Calculated properties

Calculations on full-Heusler TiFe<sub>2</sub>Si with time-dependent r2SCAN yield a main peak position of the TDDFT energy-loss function of 22.8 eV.

Calculations on GaMo4S8 (space group F-43m) with time-dependent LDA yield a main peak position of the TDDFT energy-loss function of 22.9 eV.

Calculations on molybdenum gallium carbide (Mo<sub>5</sub>GaC<sub>2</sub>) (space group Immm, no. 71) with time-dependent LDA yield a main peak position of the TDDFT energy-loss function of 24.6 eV.

Calculations on scandium cobalt phosphide (Sc<sub>2</sub>CoP) (space group Amm2, no. 38) with time-dependent r2SCAN yield a main peak position of the TDDFT energy-loss function of 17.7 eV.